Si: the Si(001) surface with 1 C, 1 O and 1 H added, structure 824f96 by r²SCAN => energy change from the start -1.75 eV